Within r2SCAN, La6Mg2CoN (I4/m) is found to have a resistivity times mean free path along worst axis of 33.6 ×10⁻¹⁶ Ω m². Fe2Pd6Al (Fmmm) was studied in r2SCAN, where its resistivity times mean free path along worst axis equals 15.1 ×10⁻¹⁶ Ω m² and its spin polarisation of current equals 66 %. Mg3Rh2Ag (P4/mmm) was studied in r2SCAN, where its resistivity times mean free path along worst axis equals 15.5 ×10⁻¹⁶ Ω m². Within r2SCAN, TiNi15Si4 (P4/mmm) is found to have a resistivity times mean free path along worst axis of 36.3 ×10⁻¹⁶ Ω m². Within r2SCAN, Zr3Ti2Bi3 (P63/mcm) is found to have a resistivity times mean free path along worst axis of 34.4 ×10⁻¹⁶ Ω m² and a spin polarisation of current of -18 %. Within r2SCAN, CaGa (I4/mmm) is found to have a resistivity times mean free path along worst axis of 25.3 ×10⁻¹⁶ Ω m². In7Ga3 (P-1) was studied in r2SCAN, where its resistivity times mean free path along worst axis equals 18.4 ×10⁻¹⁶ Ω m². Sr8IrAg2 (C2/m) was studied in r²SCAN+rVV10, where its resistivity times mean free path along worst axis equals 61.4 ×10⁻¹⁶ Ω m² and its spin polarisation of current equals -16 %. SrZn2Bi2 (P-3m1) was studied in r²SCAN+rVV10, where its resistivity times mean free path along worst axis equals 353 ×10⁻¹⁶ Ω m². ScAg8Zn4 (I4/mmm) was studied in r2SCAN, where its resistivity times mean free path along worst axis equals 12.3 ×10⁻¹⁶ Ω m². Within r²SCAN+rVV10, In2Sn2Bi (I4/mmm) is found to have a resistivity times mean free path along worst axis of 13.6 ×10⁻¹⁶ Ω m². TiTaNb6 (Amm2) was studied in r2SCAN, where its resistivity times mean free path along worst axis equals 7.73 ×10⁻¹⁶ Ω m² and its spin polarisation of current equals 8 %. Y3NiIn3Ga2 (P-62m) was studied in r2SCAN, where its resistivity times mean free path along worst axis equals 38.0 ×10⁻¹⁶ Ω m². InSb3 (Cmcm) was studied in r²SCAN+rVV10, where its resistivity times mean free path along worst axis equals 29.8 ×10⁻¹⁶ Ω m². TaNbRuPt (Pmmm) was studied in r2SCAN, where its resistivity times mean free path along worst axis equals 6.82 ×10⁻¹⁶ Ω m². Within r2SCAN, Mg4NiCu2 (R-3m) is found to have a resistivity times mean free path along worst axis of 13.9 ×10⁻¹⁶ Ω m².